Formula & System & Theory & Remark & Result \\
\hline
(-5 -3 4)/(-3 2 1) asymmetric boundary (misorientation angle 31°) in CuAl2 (θ) & - & LAK + Landauer transport & the same calculation in r2SCAN missed its lab check on pure metals' clean boundaries & AR 1.03 fΩ m²; mean electron reflectance with the (-5 -3 4) grain as the incident side 49.8 %; mean electron reflectance with the (-3 2 1) grain as the incident side 48.2 %; Landauer conductance per unit cross-sectional area 0.4739 ×10¹⁵ S/m² \\
third transition state in the aqueous cleavage of the Si-N bond of Si(NH2)2F-NHSiH3 (a cluster model of silicon nitride) by NH2OH (by its O) & 3 further explicit waters, etchant at 1 mol/L, associative path; at this point: H transfer & ωB97M-V/SMD//B3LYP-D4 & - & Wiberg index of the scissile Si–N bond to the leaving group 0.71; intrinsic atomic orbital (IAO) charge on the Si center 1.80 e; IAO charge q(N) of the leaving atom -1.17 e \\
Mo(110) with a terrace O coverage of 8.0 nm⁻² & etch step *MoO + *O → MoO2(g) (the Mo is an adatom, and takes O from the terrace), 1.12 nm² cell & r2SCAN+rVV10 & the initial surface has a lower form; the open-shell product is less sure & ZPE correction to ΔEr to the separated products -0.05 eV \\
diamond-cubic Ge & Fe_{Ge} defect, net spin 5 μB at charge -1 and 4 μB at charge -2 & HISS & - & offset ΔQ of the potential energy curve minima for charge states -1 and -2 0.84 amu^½ Å; max. atomic displacement, -1/-2 0.02 Å \\